Calculated properties

* Na3Pt4Ge4 (I-43m): r2SCAN meta-GGA average partial charge on sodium by Bader partitioning 0.84 e, average partial charge on platinum by Bader partitioning -1.01 e, average partial charge on germanium by Bader partitioning 0.38 e
* Cs₃K₂UO₆ (C2/m, monoclinic): r2SCAN meta-GGA average partial charge on cesium by Bader partitioning 0.82 e, average partial charge on potassium by Bader partitioning 0.84 e, average partial charge on uranium by Bader partitioning 2.91 e, average partial charge on oxygen by Bader partitioning -1.18 e
* Ca₂GeN₂ (Cmce, orthorhombic): r2SCAN meta-GGA average partial charge on calcium by Bader partitioning 1.46 e, average partial charge on germanium by Bader partitioning 0.65 e, average partial charge on nitrogen by Bader partitioning -1.78 e
* BaSiF (R-3m): r2SCAN meta-GGA average partial charge on barium by Bader partitioning 1.48 e, average partial charge on silicon by Bader partitioning -0.62 e, average partial charge on fluorine by Bader partitioning -0.86 e
* W₂Mo₉ (C2/m, monoclinic): r2SCAN meta-GGA average partial charge on tungsten by Bader partitioning -0.12 e, average partial charge on molybdenum by Bader partitioning 0.03 e
* VNiAs (P-62m): r2SCAN meta-GGA average partial charge on vanadium by Bader partitioning 1.12 e, average partial charge on nickel by Bader partitioning -0.16 e, average partial charge on arsenic by Bader partitioning -0.96 e
* Sc₁₂TiIn₃ (P4/mmm, tetragonal): r2SCAN meta-GGA average partial charge on scandium by Bader partitioning 0.84 e, average partial charge on titanium by Bader partitioning -2.24 e, average partial charge on indium by Bader partitioning -2.40 e
* Ti₂PtAs₂ (P6₃/mmc, hexagonal): r2SCAN meta-GGA average partial charge on titanium by Bader partitioning 1.46 e, average partial charge on platinum by Bader partitioning -1.11 e, average partial charge on arsenic by Bader partitioning -0.90 e
* xifengite (Fe₅Si₃): r2SCAN meta-GGA average partial charge on iron by Bader partitioning 0.06 e, average partial charge on silicon by Bader partitioning -0.10 e
* KCaBiBr₆ (P3̄1c, trigonal): r2SCAN+rVV10 average partial charge on potassium by Bader partitioning 0.86 e, average partial charge on calcium by Bader partitioning 1.56 e, average partial charge on bismuth by Bader partitioning 1.55 e, average partial charge on bromine by Bader partitioning -0.66 e
* CaNi₅As₃ (Cmcm, orthorhombic): r2SCAN meta-GGA average partial charge on calcium by Bader partitioning 1.44 e, average partial charge on nickel by Bader partitioning 0.02 e, average partial charge on arsenic by Bader partitioning -0.52 e
* C₁₆H₁₆CoN₂O₄ (P1̄, triclinic): r2SCAN+rVV10 average partial charge on nitrogen by Bader partitioning -1.32 e, average partial charge on hydrogen by Bader partitioning 0.06 e, average partial charge on cobalt by Bader partitioning 1.41 e, average partial charge on carbon by Bader partitioning 0.34 e, average partial charge on oxygen by Bader partitioning -1.27 e
* MgVSn₄ (I4/mcm, tetragonal): r2SCAN meta-GGA average partial charge on magnesium by Bader partitioning 1.55 e, average partial charge on vanadium by Bader partitioning 0.49 e, average partial charge on tin by Bader partitioning -0.51 e
* Y3PdGa3Ge2 (P-62m): r2SCAN meta-GGA average partial charge on yttrium by Bader partitioning 1.61 e, average partial charge on palladium by Bader partitioning -1.20 e, average partial charge on gallium by Bader partitioning -0.20 e, average partial charge on germanium by Bader partitioning -1.51 e
* La₃YSc₃Se₈ (R3̄m, rhombohedral): r2SCAN+rVV10 average partial charge on lanthanum by Bader partitioning 1.55 e, average partial charge on yttrium by Bader partitioning 1.82 e, average partial charge on scandium by Bader partitioning 1.66 e, average partial charge on selenium by Bader partitioning -1.43 e
* Cs3AlTe3 (P21/c): r2SCAN+rVV10 average partial charge on cesium by Bader partitioning 0.76 e, average partial charge on aluminum by Bader partitioning 1.97 e, average partial charge on tellurium by Bader partitioning -1.42 e
* Ta₂NbAu (P4/mmm, tetragonal): r2SCAN meta-GGA average partial charge on tantalum by Bader partitioning 0.60 e, average partial charge on niobium by Bader partitioning 0.20 e, average partial charge on gold by Bader partitioning -1.41 e
* C₁₆H₁₃N₃O₂ (P1̄, triclinic): r2SCAN+rVV10 average partial charge on carbon by Bader partitioning 0.14 e, average partial charge on hydrogen by Bader partitioning 0.07 e, average partial charge on oxygen by Bader partitioning -0.49 e, average partial charge on nitrogen by Bader partitioning -0.70 e
* In(IO₃)₃ (P6₃, hexagonal): r2SCAN meta-GGA average partial charge on indium by Bader partitioning 2.07 e, average partial charge on iodine by Bader partitioning 2.71 e, average partial charge on oxygen by Bader partitioning -1.13 e
* Sr5Pd2 (C2/c): r2SCAN meta-GGA average partial charge on strontium by Bader partitioning 1.00 e, average partial charge on palladium by Bader partitioning -2.50 e
* SrPd₂SnP (P4/nmm, tetragonal): r2SCAN meta-GGA average partial charge on strontium by Bader partitioning 1.41 e, average partial charge on palladium by Bader partitioning -0.52 e, average partial charge on tin by Bader partitioning 0.15 e, average partial charge on phosphorus by Bader partitioning -0.52 e
* V₆CrMn₂ (C2/m, monoclinic): r2SCAN meta-GGA average partial charge on vanadium by Bader partitioning 0.26 e, average partial charge on chromium by Bader partitioning -0.16 e, average partial charge on manganese by Bader partitioning -0.71 e
* Sc₃Ir₂In (P4/mmm, tetragonal): r2SCAN meta-GGA average partial charge on scandium by Bader partitioning 1.56 e, average partial charge on iridium by Bader partitioning -1.83 e, average partial charge on indium by Bader partitioning -1.01 e
* RbYbInTe₃ (Cmcm, orthorhombic): r2SCAN+rVV10 average partial charge on rubidium by Bader partitioning 0.80 e, average partial charge on ytterbium by Bader partitioning 1.50 e, average partial charge on indium by Bader partitioning 0.69 e, average partial charge on tellurium by Bader partitioning -1.00 e
* Li₆HfTi₂N₆ (P3̄, trigonal): r2SCAN meta-GGA average partial charge on lithium by Bader partitioning 0.85 e, average partial charge on hafnium by Bader partitioning 2.36 e, average partial charge on titanium by Bader partitioning 2.02 e, average partial charge on nitrogen by Bader partitioning -1.92 e
* YSc₂Pd₄In (R3̄m, rhombohedral): r2SCAN meta-GGA average partial charge on yttrium by Bader partitioning 1.68 e, average partial charge on scandium by Bader partitioning 1.61 e, average partial charge on palladium by Bader partitioning -1.29 e, average partial charge on indium by Bader partitioning 0.27 e
* La6PdCu (I4/mmm): r2SCAN meta-GGA average partial charge on lanthanum by Bader partitioning 0.49 e, average partial charge on palladium by Bader partitioning -1.67 e, average partial charge on copper by Bader partitioning -1.25 e
* TaSe₄Cl₆ (P1̄, triclinic): r2SCAN+rVV10 average partial charge on tantalum by Bader partitioning 2.61 e, average partial charge on selenium by Bader partitioning 0.19 e, average partial charge on chlorine by Bader partitioning -0.56 e
* CaLaAl₂ (Amm2, orthorhombic): r2SCAN meta-GGA average partial charge on calcium by Bader partitioning 1.34 e, average partial charge on lanthanum by Bader partitioning 1.20 e, average partial charge on aluminum by Bader partitioning -1.27 e
* Mg₁₄InBi (P6̄m2, hexagonal): r2SCAN meta-GGA average partial charge on indium by Bader partitioning -3.04 e, average partial charge on bismuth by Bader partitioning -2.59 e
* Ca₄PtAg₃ (P4/mmm, tetragonal): r2SCAN meta-GGA average partial charge on calcium by Bader partitioning 1.34 e, average partial charge on platinum by Bader partitioning -1.66 e, average partial charge on silver by Bader partitioning -1.24 e
* CeCoGa (C2/m, monoclinic): r2SCAN meta-GGA average partial charge on cerium by Bader partitioning 1.07 e, average partial charge on cobalt by Bader partitioning -0.65 e, average partial charge on gallium by Bader partitioning -0.42 e